Computed values

Compound	Symmetry	Method	Resistivity times mean free path along worst axis [×10⁻¹⁶ Ω m²]
tetragonal MgPd15Sb4	No. 123	r²SCAN	40.5